{"formula": "interstitial-type Ag defect near the boundary of non-crystalline HfO₂ on non-crystalline InGaZn₄O₇", "case": "in a-InGaZn₄O₇, 3.7 Å from interface 2, nearest neighbours 4 O (q = +5) and 3 O + 3 Zn (q = +1)", "xc": "r²SCAN", "remark": "one site in one model; the glass itself may hold the carrier; includes a wider rearrangement of the stack; involves a charge at which the stack's own anions bond to each other; the defect moves or rebonds away from this site; its depth differs with its charge", "defect level (+3/+1) above E_V of a-InGaZn₄O₇ [eV]": 0.17}